First-principles data

amorphous HfF4, ligand transfer F* + Si(CH3)3(NMe2) → NMe2* + SiF(CH3)3, which hands NMe2 to a top Hf atom (originally bonded to 6 F), 1.39 nm² cell by r2SCAN+rVV10 (remark: one site of one small amorphous model) → interatomic N-Hf distance in the activated complex (bond made by the reaction) 2.13 Å, interatomic Si-F distance in the activated complex (bond made by the reaction) 1.87 Å, Si-N separation at the saddle point (bond broken in the reaction) 2.36 Å, F-Hf separation at the saddle point (bond broken in the reaction) 2.09 Å, lower bound on ν‡, the imaginary frequency at the saddle point 164 1/cm